Crystal, Space group, Theory, Result
Ba₅O₁₁Pt₂, C2/c, r2SCAN, G-modulus 36.5 GPa; Young's modulus 96.5 GPa; Poisson's ratio 0.32; ρ_calc 7.40 g/cc; incompressibility K 86.1 GPa; universal elastic anisotropy index 0.35
Sr3In4, Immm, r2SCAN, 4d-projected local density of states at the Fermi level per eV per strontium atom 0.39; 5s-projected local density of states at the Fermi level per eV per indium atom 0.021; 5p-projected local density of states at the Fermi level per eV per indium atom 0.39
C₆H₄N₈O₃, C2/c, r2SCAN+rVV10, 2p-projected electron count per N site in the occupied bands 3.4; band center ε_2p − E_VBM of occupied N states -4.52 eV
AsSbTiZr, P6₃mc, r2SCAN, 5p-projected electron count per Sb site in the occupied bands 3.7; E_F-referenced center of mass of the occupied Sb 5p partial DOS -3.02 eV; 4s-projected electron count per As site in the occupied bands 1.5; E_F-referenced center of mass of the occupied As 4s partial DOS -11.93 eV; 4p-projected electron count per As site in the occupied bands 3.8; E_F-referenced center of mass of the occupied As 4p partial DOS -3.97 eV
Ba₃Pd₃Sn intermetallic, Cmcm, r2SCAN, nearest-neighbour Pd–Sn distance 2.77 Å; shortest Pd–Pd bond length 2.83 Å; nearest-neighbour Ba–Pd distance 3.20 Å
H₂LiMn₃O₁₂P₃, C2/c, r2SCAN+U, V_zz(Li) 0.162 ×10²¹ V/m²; η_Q(Li) 0.72; magnitude of e²qQ/h at the Li site 0.156 MHz; highest zero-field quadrupole resonance frequency of the Li nuclei 0.085 MHz; V_zz(H) 1.16 ×10²¹ V/m²; η_Q(H) 0.39
O₄₅S₈Ta₈, R3̄, r2SCAN, electron DOS mass m_de 14 m₀; N_C (300 K) 1.4e+21 per cm³; E(next same-spin CB) − E(lowest CB) 0.00 eV; energy of the opposite-spin conduction band minimum above the CBM 0.00 eV; valence-band density-of-states effective mass 11 m₀; valence band effective density of states N_v at 300 K 9.6e+20 per cm³
La2CuAu3, Pmm2, r2SCAN, electronic density of states N(E_F) with SO coupling 0.65 per eV per atom